Calculated properties

We ran r2SCAN with independent particles and G0W0's gap, at 157 nm on triclinic Na2B2F4H4 (P1, no. 1) (gap: G0W0, wavelength: 157, thickness: 500) and found that its refractive index at 157 nm, if that lies below the direct gap is 1.47 and its birefringence at 157 nm, if that lies below the direct gap is 0.028.
We ran r2SCAN+rVV10 with independent particles and G0W0's gap, at 157 nm on HBO2 (P21) (gap: G0W0, wavelength: 157, thickness: 500) and found that its refractive index at 157 nm, if that lies below the direct gap is 1.70 and its birefringence at 157 nm, if that lies below the direct gap is 0.088.